DFT results

## B20 NiSi [P213]
PET-MAD-S 1.6 (machine-learned potential) results
lowest optical-branch frequency at the BZ center (negative for an imaginary mode): 113.1 cm^-1

## WAlN2 [P3m1]
PBE results
lowest optical-branch frequency at the BZ center (negative for an imaginary mode): 174.1 cm^-1

## ordered Hg0.75Zn0.25S0.5Se0.5 [Cm]
MACE-MPA-0 (machine-learned potential) results
lowest optical-branch frequency at the BZ center (negative for an imaginary mode): 21.66 cm^-1

## LiW2O6 [Fm-3m]
PET-OMAD-S (machine-learned potential) results
lowest optical-branch frequency at the BZ center (negative for an imaginary mode): -167.3 cm^-1

## Cd5HgSe6 [P3m1]
PET-OMat-S (machine-learned potential) results
lowest optical-branch frequency at the BZ center (negative for an imaginary mode): 19.77 cm^-1

## Li2BiSbTe4 [Pmma]
SevenNet-l3i5 (machine-learned potential) results
lowest optical-branch frequency at the BZ center (negative for an imaginary mode): -116.3 cm^-1

## LiLaPbP2 [Pmmm]
PET-OMAD-S (machine-learned potential) results
lowest optical-branch frequency at the BZ center (negative for an imaginary mode): -54.36 cm^-1

## TiO2 [P3221]
PBEsol results
lowest optical-branch frequency at the BZ center (negative for an imaginary mode): 11.65 cm^-1
mean electronic dielectric constant ε∞: 3.664
static refractive index n(0) averaged over directions: 1.914
extraordinary minus ordinary refractive index: 0.036
measured: TiO2 (phase not stated): refractive index 2.853 (single crystal, at 435.8 nm, 298 K); TiO2 (rutile, P42/mnm): electronic permittivity 7.33 (low temperature), size of the birefringence 0.29 (at 589 nm)

## Ca6O4SeS [P-3m1]
SevenNet-0 (machine-learned potential) results
lowest optical-branch frequency at the BZ center (negative for an imaginary mode): 64.31 cm^-1

## HfNbNi2 [P4/mmm], at 3 gigapascals
PET-OMat-S (machine-learned potential) results
lowest optical-branch frequency at the BZ center (negative for an imaginary mode): 96.35 cm^-1

## SC16 GaAs
GFN1-xTB (tight binding) results
lowest optical-branch frequency at the BZ center (negative for an imaginary mode): 52.80 cm^-1

## Na3Hg [Fm-3m], at 1.5 gigapascals
PBEsol results
lowest optical-branch frequency at the BZ center (negative for an imaginary mode): 81.35 cm^-1

## NbSi5C6 [P3m1]
GFN1-xTB (tight binding) results
lowest optical-branch frequency at the BZ center (negative for an imaginary mode): 76.08 cm^-1

## Al3PAsSb [P3m1], shear strain of +0.75% between the [0001] and [11-20] directions
PET-OMAD-S (machine-learned potential) results
lowest optical-branch frequency at the BZ center (negative for an imaginary mode): 51.78 cm^-1

## CdInAlO4 [R3m], -1.5% strain along [0001], no Poisson relaxation
PBEsol results
lowest optical-branch frequency at the BZ center (negative for an imaginary mode): 67.23 cm^-1

## CaAgAs [P-62m]
r2SCAN results
lowest optical-branch frequency at the BZ center (negative for an imaginary mode): 75.93 cm^-1

## WMo2 [P-3m1], +1.2% biaxial strain in the (0001) plane
r2SCAN results
lowest optical-branch frequency at the BZ center (negative for an imaginary mode): 174.6 cm^-1

## Al7N2P3As2 [Imm2]
PET-OMat-S (machine-learned potential) results
lowest optical-branch frequency at the BZ center (negative for an imaginary mode): 69.78 cm^-1

## BaTaO3 [Pm-3m], -1.5% equibiaxial strain in (111)
PET-OMAD-S (machine-learned potential) results
lowest optical-branch frequency at the BZ center (negative for an imaginary mode): 108.9 cm^-1

## CuAl2 [I4/mmm]
PET-OMat-S (machine-learned potential) results
lowest optical-branch frequency at the BZ center (negative for an imaginary mode): 150.2 cm^-1

## Li2NbPO6 [R3]
MACE-MPA-0 (machine-learned potential) results
lowest optical-branch frequency at the BZ center (negative for an imaginary mode): 140.8 cm^-1

## ordered LiCl0.5I0.5 [R-3m], -2.4% equibiaxial strain in (10-10)
LDA results
lowest optical-branch frequency at the BZ center (negative for an imaginary mode): 75.56 cm^-1
mean electronic dielectric constant ε∞: 4.006

## ε-Fe, +2.25% biaxial strain parallel to (10-10), zero out-of-plane strain
SevenNet-0 (machine-learned potential) results
lowest optical-branch frequency at the BZ center (negative for an imaginary mode): 113.8 cm^-1

## wurtzite GaP [P63mc], -0.5% uniaxial strain along [11-20]
SevenNet-0+D3(BJ) (machine-learned potential) results
lowest optical-branch frequency at the BZ center (negative for an imaginary mode): 79.01 cm^-1

## NiTiSb [F-43m]
PBEsol results
lowest optical-branch frequency at the BZ center (negative for an imaginary mode): 214.6 cm^-1

## cubic V3Si, at 4 gigapascals
PET-OMat-S (machine-learned potential) results
lowest optical-branch frequency at the BZ center (negative for an imaginary mode): 171.3 cm^-1

## Sr2Zr2Sb3Cl3 [Amm2]
PET-OMAD-S (machine-learned potential) results
lowest optical-branch frequency at the BZ center (negative for an imaginary mode): -57.60 cm^-1

## Cs2PbSnI6 [P4/mmm]
PBE results
lowest optical-branch frequency at the BZ center (negative for an imaginary mode): -41.86 cm^-1

## ScIn2GaO6 [R3]
SevenNet-l3i5 (machine-learned potential) results
lowest optical-branch frequency at the BZ center (negative for an imaginary mode): 135.3 cm^-1

## GaAlNP [R3m]
PET-OMat-S (machine-learned potential) results
lowest optical-branch frequency at the BZ center (negative for an imaginary mode): 121.6 cm^-1

## CoAg3 [Cmmm]
EAM (force field) results
lowest optical-branch frequency at the BZ center (negative for an imaginary mode): -64.70 cm^-1

## NbNiAl2 [I4/mmm]
MACE-MPA-0 (machine-learned potential) results
remark: doubtful: it relaxed to a cell whose proportions differ from the given one's by over 8%
lowest optical-branch frequency at the BZ center (negative for an imaginary mode): 122.2 cm^-1